Formula & Space group & Theory & Result \\
\hline
TaNbMnFe & F-43m & r2SCAN meta-GGA & bare intraband plasma frequency ħω_p 4.05 eV; energy of the lowest-lying plasmon 21.69 eV; solar absorptivity of the opaque material 40 %; luminous transmittance of a 10 nm thick film 12 %; ⟨ε2^inter⟩ (800–2500 nm) 40 \\
NiRhCu2 & C2/m & r2SCAN meta-GGA & bare intraband plasma frequency ħω_p 5.87 eV; unscreened plasma energy (minimum over polarisation directions) 4.90 eV; negative of the ratio of the real to the imaginary part of the permittivity at 633 nm 0.59; solar absorptivity of the opaque material 29 %; luminous transmittance of a 10 nm thick film 22 %; hyperbolic window width 0.00 eV \\
La2Ni3P & Fmmm & r2SCAN meta-GGA & bare intraband plasma frequency ħω_p 2.42 eV; unscreened plasma energy (minimum over polarisation directions) 2.21 eV; energy of the lowest-lying plasmon 13.03 eV; negative of the ratio of the real to the imaginary part of the permittivity at 633 nm 0.30; solar absorptivity of the opaque material 41 %; luminous transmittance of a 10 nm thick film 27 % \\
Mg2Ni2RhZn5 & P4/mbm & r2SCAN meta-GGA & bare intraband plasma frequency ħω_p 4.43 eV; unscreened plasma energy (minimum over polarisation directions) 3.83 eV; energy of the lowest-lying plasmon 14.01 eV; negative of the ratio of the real to the imaginary part of the permittivity at 633 nm 0.06; solar absorptivity of the opaque material 41 %; luminous transmittance of a 10 nm thick film 27 % \\
ordered MnSb0.5As0.5 & P-6m2 & r2SCAN meta-GGA & bare intraband plasma frequency ħω_p 4.73 eV; unscreened plasma energy (minimum over polarisation directions) 4.63 eV; energy of the lowest-lying plasmon 17.07 eV; negative of the ratio of the real to the imaginary part of the permittivity at 633 nm 0.43; solar absorptivity of the opaque material 38 %; luminous transmittance of a 10 nm thick film 35 % \\
V3W3Ge2 & R32 & r2SCAN meta-GGA & bare intraband plasma frequency ħω_p 3.27 eV; energy of the lowest-lying plasmon 22.13 eV; solar absorptivity of the opaque material 40 %; luminous transmittance of a 10 nm thick film 13 %; hyperbolic window width 0.00 eV; ⟨ε2^inter⟩ (800–2500 nm) 43 \\
Cu3Au3Ga2 & R32 & r2SCAN meta-GGA & bare intraband plasma frequency ħω_p 6.17 eV; energy of the lowest-lying plasmon 12.96 eV; negative of the ratio of the real to the imaginary part of the permittivity at 633 nm 0.58; solar absorptivity of the opaque material 31 %; luminous transmittance of a 10 nm thick film 18 %; hyperbolic window width 0.00 eV \\
Nb2PdTe6 & C2/m & r2SCAN+rVV10 & bare intraband plasma frequency ħω_p 1.94 eV; unscreened plasma energy (minimum over polarisation directions) 0.70 eV; energy of the lowest-lying plasmon 17.89 eV; solar absorptivity of the opaque material 56 %; luminous transmittance of a 10 nm thick film 31 %; hyperbolic window width 0.05 eV \\
Pt5InSn & P4/mmm & r2SCAN meta-GGA & bare intraband plasma frequency ħω_p 4.75 eV; unscreened plasma energy (minimum over polarisation directions) 4.46 eV; energy of the lowest-lying plasmon 19.60 eV; negative of the ratio of the real to the imaginary part of the permittivity at 633 nm 0.08; solar absorptivity of the opaque material 35 %; luminous transmittance of a 10 nm thick film 16 % \\
Sr3Fe2SnO9 & P-3m1 & r2SCAN+U & bare intraband plasma frequency ħω_p 1.61 eV; unscreened plasma energy (minimum over polarisation directions) 1.39 eV; solar absorptivity of the opaque material 72 %; luminous transmittance of a 10 nm thick film 78 %; hyperbolic window width 0.00 eV; ⟨ε2^inter⟩ (800–2500 nm) 8.6 \\
Pd8InGa2 & Immm & r2SCAN meta-GGA & bare intraband plasma frequency ħω_p 4.96 eV; unscreened plasma energy (minimum over polarisation directions) 4.68 eV; negative of the ratio of the real to the imaginary part of the permittivity at 633 nm 0.29; solar absorptivity of the opaque material 35 %; luminous transmittance of a 10 nm thick film 22 %; hyperbolic window width 0.00 eV \\
MgAgGa14 & P4/mmm & r2SCAN meta-GGA & bare intraband plasma frequency ħω_p 8.33 eV; unscreened plasma energy (minimum over polarisation directions) 7.63 eV; energy of the lowest-lying plasmon 13.63 eV; negative of the ratio of the real to the imaginary part of the permittivity at 633 nm 2.7; solar absorptivity of the opaque material 9 %; luminous transmittance of a 10 nm thick film 9 % \\
SrPd2Al2 & I4/mmm & r2SCAN meta-GGA & bare intraband plasma frequency ħω_p 5.94 eV; unscreened plasma energy (minimum over polarisation directions) 3.85 eV; energy of the lowest-lying plasmon 12.37 eV; negative of the ratio of the real to the imaginary part of the permittivity at 633 nm 2.1; solar absorptivity of the opaque material 23 %; luminous transmittance of a 10 nm thick film 44 % \\
Ag4Au7Al & P-3m1 & r2SCAN meta-GGA & bare intraband plasma frequency ħω_p 7.30 eV; unscreened plasma energy (minimum over polarisation directions) 6.35 eV; negative of the ratio of the real to the imaginary part of the permittivity at 633 nm 2.8; solar absorptivity of the opaque material 20 %; luminous transmittance of a 10 nm thick film 47 %; hyperbolic window width 0.00 eV \\
Hf2NiRh5 & Pbam & r2SCAN meta-GGA & bare intraband plasma frequency ħω_p 4.73 eV; unscreened plasma energy (minimum over polarisation directions) 4.42 eV; energy of the lowest-lying plasmon 10.33 eV; negative of the ratio of the real to the imaginary part of the permittivity at 633 nm 0.16; solar absorptivity of the opaque material 39 %; luminous transmittance of a 10 nm thick film 30 % \\
Mg3In4Sn & C2/m & r2SCAN meta-GGA & bare intraband plasma frequency ħω_p 7.46 eV; unscreened plasma energy (minimum over polarisation directions) 6.43 eV; energy of the lowest-lying plasmon 11.56 eV; negative of the ratio of the real to the imaginary part of the permittivity at 633 nm 1.9; solar absorptivity of the opaque material 16 %; luminous transmittance of a 10 nm thick film 23 % \\
BaCePt2As2 & P-3m1 & r2SCAN meta-GGA & bare intraband plasma frequency ħω_p 2.81 eV; unscreened plasma energy (minimum over polarisation directions) 0.48 eV; energy of the lowest-lying plasmon 12.54 eV; solar absorptivity of the opaque material 55 %; luminous transmittance of a 10 nm thick film 40 %; hyperbolic window width 0.07 eV \\
Sr2Pd6GaSn & C2/m & r2SCAN meta-GGA & bare intraband plasma frequency ħω_p 3.51 eV; unscreened plasma energy (minimum over polarisation directions) 3.11 eV; energy of the lowest-lying plasmon 9.05 eV; solar absorptivity of the opaque material 44 %; luminous transmittance of a 10 nm thick film 26 %; hyperbolic window width 0.00 eV \\
MgGa4Al & P6/mmm & r2SCAN meta-GGA & bare intraband plasma frequency ħω_p 10.27 eV; unscreened plasma energy (minimum over polarisation directions) 9.15 eV; energy of the lowest-lying plasmon 14.35 eV; negative of the ratio of the real to the imaginary part of the permittivity at 633 nm 3.0; solar absorptivity of the opaque material 9 %; luminous transmittance of a 10 nm thick film 11 % \\
Ag2AuGe & C2/c & r2SCAN meta-GGA & bare intraband plasma frequency ħω_p 6.85 eV; unscreened plasma energy (minimum over polarisation directions) 5.69 eV; energy of the lowest-lying plasmon 10.85 eV; negative of the ratio of the real to the imaginary part of the permittivity at 633 nm 1.0; solar absorptivity of the opaque material 25 %; luminous transmittance of a 10 nm thick film 27 % \\
LaGa3 & C2/m & r2SCAN meta-GGA & bare intraband plasma frequency ħω_p 2.73 eV; unscreened plasma energy (minimum over polarisation directions) 2.09 eV; energy of the lowest-lying plasmon 13.55 eV; solar absorptivity of the opaque material 41 %; luminous transmittance of a 10 nm thick film 17 %; hyperbolic window width 0.00 eV \\
CaAu3Ga3 & P2_1/m & r2SCAN meta-GGA & bare intraband plasma frequency ħω_p 4.22 eV; unscreened plasma energy (minimum over polarisation directions) 3.22 eV; energy of the lowest-lying plasmon 12.36 eV; negative of the ratio of the real to the imaginary part of the permittivity at 633 nm 0.93; solar absorptivity of the opaque material 28 %; luminous transmittance of a 10 nm thick film 26 % \\
ordered LaGa2.5Al0.5 & Amm2 & r2SCAN meta-GGA & bare intraband plasma frequency ħω_p 3.75 eV; unscreened plasma energy (minimum over polarisation directions) 2.80 eV; energy of the lowest-lying plasmon 13.23 eV; negative of the ratio of the real to the imaginary part of the permittivity at 633 nm 0.40; solar absorptivity of the opaque material 37 %; luminous transmittance of a 10 nm thick film 19 % \\
TaCuGa & I4/mmm & r2SCAN meta-GGA & bare intraband plasma frequency ħω_p 4.17 eV; unscreened plasma energy (minimum over polarisation directions) 4.10 eV; energy of the lowest-lying plasmon 18.69 eV; solar absorptivity of the opaque material 47 %; luminous transmittance of a 10 nm thick film 26 %; hyperbolic window width 0.00 eV \\